We ran r2SCAN meta-GGA on Ba2CN2Cl2 (C2/m) and found that its me* is 0.49 m_e.

When AgBi2S3Cl (P21/m) (+1% biaxial strain in the (001) plane) is calculated with DFT (PBEsol), the me* is 0.31 m_e.

When Ga4TeSe3 (R3m, rhombohedral) is calculated with PBEsol+D3, the me* is 0.13 m_e.

We ran TASK on Li2BaGeSTeSe2 (Cm, monoclinic) and found that its me* is 0.45 m_e.

We ran DFT (PBEsol) on BaSrGeS4 (P21/m, monoclinic) and found that its me* is 0.71 m_e.

We ran r2SCAN+D3(BJ) on NbSeSH (R3m, rhombohedral) (under uniaxial strain of -4.5% in the [11-20] direction, other dimensions fixed) (remark: doubtful) and found that its me* is 0.62 m_e.

When C30H18 (C2/c, monoclinic) (under 2 GPa) is calculated with AK13, the me* is 1.44 m_e.

We ran GLLB-SC on xenon (Im-3m, cubic) and found that its me* is 0.48 m_e.

When LaMoN3 (P21/m, monoclinic) (-2% biaxial strain parallel to (001)) is calculated with GAM, the me* is 1.07 m_e.

We ran rev-vdW-DF2 on tetragonal bismuth(III) oxybromide (P4/nmm, tetragonal) (-4.5% (001) biaxial strain, out-of-plane dimension fixed) and found that its me* is 0.41 m_e.

We ran HSE06 hybrid DFT on La2ScInO6 (P21/c, monoclinic) and found that its me* is 0.55 m_e.

We ran HSE06 hybrid DFT on KVCl6 (F-43m) (-1% uniaxial strain along [111]) (remark: doubtful) and found that its me* is 2.23 m_e.

When SnSiSSe3 (P21/m, monoclinic) is calculated with MVS, the me* is 0.41 m_e.

When NaAg2AlF6 (Fm-3m, cubic) (under 1.5 GPa) is calculated with TASK, the me* is 0.56 m_e.

We ran DFT-LDA on C5H12Cl2N4OZn (P-1, triclinic) and found that its me* is 2.86 m_e.

We ran r2SCAN meta-GGA on Ba3P2O2Se6 (P-3m1, trigonal) (in the unit cell of Ba3P2O2S6) and found that its me* is 0.35 m_e.